Calculated properties

r2SCAN, from the optical spectrum run on AlMg2SiB4 (space group #187) finished: plasma frequency of the conduction electrons = 6.50 eV
r2SCAN+rVV10, from the optical spectrum run on Bi8Te (space group Pnma), wavelength: 633, thickness: 10 finished: plasma frequency of the conduction electrons = 1.29 eV
r2SCAN, from the optical spectrum run on Li2CrTi9N12 (space group Cmmm), wavelength: 633, thickness: 10 finished: plasma frequency of the conduction electrons = 3.76 eV
r2SCAN, from the optical spectrum run on Hf3LiN4 (space group #221) finished: plasma frequency of the conduction electrons = 5.38 eV
r2SCAN, from the optical spectrum run on Zn3Cu2Li19Si8 (space group #187) finished: plasma frequency of the conduction electrons = 3.09 eV
r2SCAN, from the optical spectrum run on Sr4TiTa3O12 (space group Im-3m) finished: plasma frequency of the conduction electrons = 4.33 eV
r2SCAN, from the optical spectrum run on Li2Ti3N4 (space group R-3m) finished: plasma frequency of the conduction electrons = 3.42 eV
r2SCAN, from the optical spectrum run on 1T-NbS2 finished: plasma frequency of the conduction electrons = 4.58 eV
r2SCAN+rVV10, from the optical spectrum run on TaTl3Se2 (space group #160) finished: plasma frequency of the conduction electrons = 5.04 eV
r2SCAN+rVV10, from the optical spectrum run on SnLa3O2 (space group #139) finished: plasma frequency of the conduction electrons = 3.16 eV
r2SCAN, from the optical spectrum run on TaTi2Sc7N10 (space group #194) finished: plasma frequency of the conduction electrons = 3.10 eV
r2SCAN, from the optical spectrum run on RbB4N4 (space group #187), wavelength: 1550, thickness: 10 finished: plasma frequency of the conduction electrons = 2.43 eV